Computed values

crystal, space group, system, functional, result
trigonal Sc2GeSb2Te7, P-3m1, "arsenic at the tellurium position (next to 3 Sc), 1/21 substitution", rVV10, calculated largest spacing between adjacent energy levels near the Fermi level 0.414 eV; calculated gap between the highest occupied and lowest unoccupied levels 0.000 eV
orthorhombic GaAl2In3P3Sb3, Pmm2, -, DFT (PBEsol), volume 27 Å3/atom